First-principles data

1. TaNbVN3 (P3m1), neutral N vacancy (next to 3 Nb and 3 Ta), 24-atom cell, from the pure elements: PET-OMat-S (machine-learned potential) formation energy 3.78 eV
2. orthorhombic AlMgB<sub>4</sub> (Immm, no. 71), neutral Mg-site vacancy (V<sub>Mg</sub>), 24-atom supercell, referenced to the pure elements: PBEsol formation energy 2.18 eV
3. orthorhombic Pb<sub>3</sub>SnSSe<sub>2</sub>Te (Pmmm, no. 47), neutral Se-site vacancy (V<sub>Se</sub>), 32-atom supercell, referenced to the pure elements: PBEsol formation energy 2.14 eV
4. trigonal ordered Ge<sub>0.25</sub>Si<sub>0.75</sub> (P3m1, no. 156), neutral Ge-site vacancy (V<sub>Ge</sub>), in the germanium-rich limit, using a cell of 36 atoms: PET-OMat-S (machine-learned potential) formation energy 3.45 eV
5. BiSbSeTe<sub>2</sub>, neutral Te-on-Sb antisite defect (Te<sub>Sb</sub>) in a sheet, 20-atom supercell, referenced to the pure elements: PBE formation energy 1.05 eV
6. tetragonal Ru<sub>2</sub>LuSi<sub>2</sub> (I4/mmm, no. 139), neutral Lu-on-Ru antisite defect (Lu<sub>Ru</sub>), 25-atom supercell, referenced to the pure elements: PBE formation energy 2.66 eV
7. 3C-SiC (F-43m), neutral Si vacancy, 54-atom cell, Si-rich: PET-OMAD-S (machine-learned potential) formation energy 8.36 eV
8. tetragonal GeC<sub>3</sub> (P-4m2, no. 115), neutral interstitial Li (Li<sub>i</sub>), in the carbon-rich limit, using a cell of 32 atoms: optB88-vdW (remark: doubtful: it includes the strain energy of another functional's geometry) formation energy 4.03 eV
9. AuCuAl4 (I422), neutral Cu-on-Au antisite, 24-atom cell, from the pure elements: PBE (remark: doubtful: it includes the strain energy of another functional's geometry) formation energy 0.12 eV
10. monoclinic ordered Hf<sub>0.5</sub>Ti<sub>0.5</sub>Si<sub>2</sub> (P2/c, no. 13), neutral Ti-on-Hf antisite defect (Ti<sub>Hf</sub>), 24-atom supercell, referenced to the pure elements: SevenNet-l3i5 (machine-learned potential) formation energy 0.00 eV
11. InGaN2 (P3m1), neutral Ga vacancy, 36-atom cell, from the pure elements: PBEsol+D3 (remark: doubtful: it includes the strain energy of another functional's geometry) formation energy 7.25 eV
12. LiPtF6 (R-3), neutral F interstitial, 32-atom cell, from the pure elements: PBE formation energy 1.17 eV
13. tetragonal NiIrAs (P4/nmm, no. 129), neutral As-on-Ir antisite defect (As<sub>Ir</sub>), 24-atom supercell, referenced to the pure elements: r2SCAN (remark: doubtful: it includes the strain energy of another functional's geometry) formation energy 2.04 eV
14. InLuAsCl, neutral Cl-site vacancy (V<sub>Cl</sub>) in a sheet, 36-atom supercell, referenced to the pure elements: r2SCAN (remark: doubtful: it includes the strain energy of another functional's geometry) formation energy 4.62 eV
15. FeB-type HfSi (Pnma), neutral Hf vacancy, 32-atom cell, Si-rich: PBEsol formation energy 1.96 eV
16. rhombohedral AlGa<sub>2</sub>ScO<sub>6</sub> (R3, no. 146), neutral Al-site vacancy (V<sub>Al</sub>), 40-atom supercell, referenced to the pure elements: r2SCAN+D3(BJ) formation energy 12.87 eV